## InBi<sub>2</sub>SbS<sub>2</sub>Te<sub>4</sub>, Zr-on-Bi substitution (site 2 of 2) in a sheet, substitution level 1/4
r2SCAN+rVV10 results
remark: doubtful
net spin magnetic moment per cell: 0.995 Bohr magnetons
largest atomic spin magnetic moment: 0.227 Bohr magnetons

## orthorhombic NbW<sub>2</sub>VS<sub>8</sub> in Pmm2, neutral S monovacancy (site 3 of 4), supercell size: 24 atoms
hybrid DFT (HSE06) results
remark: doubtful
net spin magnetic moment per cell: 3.833 Bohr magnetons

## Sn<sub>3</sub>S<sub>2</sub>Se<sub>4</sub>, Fe-on-Sn substitution (next to 3 S and 3 Se) in a sheet, substitution level 1/9
DFT-PBE results
net spin magnetic moment per cell: 2 Bohr magnetons
largest atomic spin magnetic moment: 1.854 Bohr magnetons

## Li6SbAs in R-3m, neutral Li vacancy (next to 1 As, 4 Li and 3 Sb), 32-atom cell
DFT (LDA) results
remark: doubtful
net spin magnetic moment per cell: 0.003 Bohr magnetons
largest atomic spin magnetic moment: 0.000 Bohr magnetons

## trigonal Ga<sub>4</sub>TeSe<sub>2</sub>S in P3m1, Ge-on-Ga substitution (site 2 of 4), substitution level 1/16
PBE+D3(BJ) results
remark: doubtful: the moment doesn't fit the electron count, so bands are partly filled on this k-mesh
net spin magnetic moment per cell: 0.556 Bohr magnetons
largest atomic spin magnetic moment: 0.076 Bohr magnetons

## rhombohedral Hf<sub>2</sub>N<sub>2</sub>ClBr in R3m, neutral Br monovacancy, supercell size: 24 atoms
vdW-DF-C09 results
remark: doubtful
net spin magnetic moment per cell: 0.250 Bohr magnetons
largest atomic spin magnetic moment: 0.061 Bohr magnetons

## trigonal Al<sub>2</sub>InAs<sub>3</sub> in P3m1, Si-on-Al substitution (site 2 of 2), substitution level 1/8
PW91 results
remark: doubtful
net spin magnetic moment per cell: 0.491 Bohr magnetons
largest atomic spin magnetic moment: 0.067 Bohr magnetons

## monoclinic GeSiO<sub>4</sub> in P2<sub>1</sub>/c, neutral Si monovacancy, supercell size: 36 atoms
DFT-PBEsol results
remark: doubtful: the moment doesn't fit the electron count, so bands are partly filled on this k-mesh
net spin magnetic moment per cell: 3.401 Bohr magnetons
largest atomic spin magnetic moment: 0.375 Bohr magnetons

## trigonal Sr<sub>2</sub>BaO<sub>3</sub> in P-3m1, neutral O monovacancy (next to 6 Sr), supercell size: 24 atoms
DFT-PBE results
remark: doubtful: the moment doesn't fit the electron count, so bands are partly filled on this k-mesh
net spin magnetic moment per cell: 0.571 Bohr magnetons
largest atomic spin magnetic moment: 0.016 Bohr magnetons

## LiSrIn3P4 in P-43m, Cd substituting for In, 16.7% Cd
DFT (r2SCAN) results
net spin magnetic moment per cell: 0.999 Bohr magnetons
largest atomic spin magnetic moment: 0.081 Bohr magnetons

## monoclinic Al<sub>2</sub>Ga<sub>3</sub>ScN<sub>6</sub> in Cm, C-on-N substitution (next to 2 Ga and 2 Sc), dopant: C, 5.56%
DFT (LDA) results
net spin magnetic moment per cell: 1 Bohr magnetons
largest atomic spin magnetic moment: 0.633 Bohr magnetons

## trigonal K<sub>2</sub>Sb<sub>2</sub>Al<sub>2</sub>O<sub>7</sub> in P-3m1, Pb-on-Sb substitution, substitution level 1/4
PBE+D3 results
net spin magnetic moment per cell: 1 Bohr magnetons
largest atomic spin magnetic moment: 0.358 Bohr magnetons

## rhombohedral Al<sub>3</sub>VO<sub>6</sub> in R3, Ti-on-vanadium substitution, substitution level 1/4
vdW-DF-C09 results
net spin magnetic moment per cell: 7 Bohr magnetons
largest atomic spin magnetic moment: 1.981 Bohr magnetons

## monoclinic Cd<sub>5</sub>Mg<sub>3</sub>Se<sub>2</sub>Te<sub>6</sub> in Cm, Sb-on-Te substitution (site 6 of 6), substitution level 1/18
DFT-PBE results
remark: doubtful
net spin magnetic moment per cell: 0.399 Bohr magnetons
largest atomic spin magnetic moment: 0.071 Bohr magnetons

## monoclinic Ge<sub>5</sub>SiN<sub>8</sub> in Pm, C-on-N substitution (site 2 of 8), substitution level 1/16
DFT (r2SCAN) results
net spin magnetic moment per cell: 1 Bohr magnetons
largest atomic spin magnetic moment: 0.461 Bohr magnetons

## monoclinic AlGaSc<sub>2</sub>O<sub>6</sub> in Cm, Cl-on-O substitution (next to 1 Al, 1 Ga and 2 Sc), substitution level 1/24
DFT (r2SCAN) results
net spin magnetic moment per cell: 1 Bohr magnetons
largest atomic spin magnetic moment: 0.203 Bohr magnetons

## rhombohedral AlScO<sub>3</sub> in R3c, Cd-on-Al substitution, substitution level 1/8
DFT-PBE results
net spin magnetic moment per cell: 0.998 Bohr magnetons
largest atomic spin magnetic moment: 0.084 Bohr magnetons

## LaTaO4 in Cmc21, Ru substituting for Ta, 1 in 4
DFT (r2SCAN) results
net spin magnetic moment per cell: 3 Bohr magnetons
largest atomic spin magnetic moment: 1.509 Bohr magnetons

## trigonal La<sub>2</sub>O<sub>3</sub> in P-3m1, neutral La interstitial, 30-atom simulation cell, -1% equibiaxial strain parallel to (0001)
DFT-PBE results
remark: doubtful: the moment doesn't fit the electron count, so bands are partly filled on this k-mesh
net spin magnetic moment per cell: 0.625 Bohr magnetons
largest atomic spin magnetic moment: 0.150 Bohr magnetons

## orthorhombic GaLiS<sub>2</sub> in Pna2<sub>1</sub>, neutral antisite Li on the S sublattice (site 1 of 2), supercell size: 32 atoms
PBEsol+D3(BJ) results
net spin magnetic moment per cell: 0.999 Bohr magnetons
largest atomic spin magnetic moment: 0.177 Bohr magnetons

## tetragonal ZrHfO<sub>4</sub> in I4<sub>1</sub>/a, Ta-on-Hf substitution, substitution level 1/4
DFT-PBE results
net spin magnetic moment per cell: 0.956 Bohr magnetons
largest atomic spin magnetic moment: 0.617 Bohr magnetons

## LiOH, neutral Li monovacancy in a sheet, supercell size: 24 atoms
PBE+D3(BJ) results
net spin magnetic moment per cell: 1 Bohr magnetons
largest atomic spin magnetic moment: 0.510 Bohr magnetons

## rhombohedral CdBeSSe in R3m, Sb-on-S substitution, substitution level 1/7
TPSS results
net spin magnetic moment per cell: 0.999 Bohr magnetons
largest atomic spin magnetic moment: 0.219 Bohr magnetons

## rhombohedral InY<sub>3</sub>N<sub>4</sub> in R-3m, neutral In monovacancy, in-plane biaxial strain of +1.2%, (0001) orientation (pseudocubic {111}), 32-atom simulation cell
DFT-PBE results
remark: doubtful
net spin magnetic moment per cell: 1.073 Bohr magnetons

## rhombohedral ZnSc<sub>2</sub>GeO<sub>6</sub> in R3, F-on-O substitution (4-fold site), dopant: F, 4.17%
PW91 results
net spin magnetic moment per cell: 1 Bohr magnetons
largest atomic spin magnetic moment: 0.340 Bohr magnetons

## Sn<sub>2</sub>Se<sub>3</sub>S, Al-on-Sn substitution (next to 6 Se) in a sheet, substitution level 1/12
DFT-PBE results
remark: doubtful
net spin magnetic moment per cell: 1 Bohr magnetons

## cubic SnBaO<sub>3</sub> in Pm-3m, neutral Sn monovacancy, supercell size: 35 atoms
DFT-PBEsol results
net spin magnetic moment per cell: 4 Bohr magnetons
largest atomic spin magnetic moment: 0.379 Bohr magnetons

## rhombohedral HfMg<sub>2</sub>SiO<sub>6</sub> in R3, neutral antisite Mg on the Si sublattice, supercell size: 40 atoms
DFT-PBE results
remark: doubtful: a missing or small moment may come from starting with too little spin, or none
net spin magnetic moment per cell: 0.000 Bohr magnetons
largest atomic spin magnetic moment: 0.000 Bohr magnetons

## monoclinic Y<sub>3</sub>Sc<sub>4</sub>N<sub>7</sub> in C2/m, neutral Y monovacancy (site 1 of 2), supercell size: 42 atoms
DFT (r2SCAN) results
remark: doubtful: the moment doesn't fit the electron count, so bands are partly filled on this k-mesh
net spin magnetic moment per cell: 1.556 Bohr magnetons
largest atomic spin magnetic moment: 0.301 Bohr magnetons

## TiO<sub>2</sub>(B) in C2/m, neutral Ti monovacancy (5-fold site), supercell size: 36 atoms
DFT-PBE results
remark: doubtful
net spin magnetic moment per cell: 2 Bohr magnetons

## trigonal ZnCd<sub>2</sub>MgS<sub>4</sub> in P3m1, Mn-on-Zn substitution, substitution level 1/4
r2SCAN+rVV10 results
net spin magnetic moment per cell: 5 Bohr magnetons
largest atomic spin magnetic moment: 4.228 Bohr magnetons

## cubic YGa<sub>3</sub>N<sub>4</sub> in P-43m, Cd-on-Y substitution, substitution level 1/4
DFT-PBEsol results
net spin magnetic moment per cell: 1 Bohr magnetons
largest atomic spin magnetic moment: 0.131 Bohr magnetons